formula & space group & functional & volume [Å³ per atom] \\
\hline
orthorhombic Pt-Ni-Cd compound Pt3Ni3Cd2 & Pmmm & SevenNet-0 (machine-learned potential) & 15 \\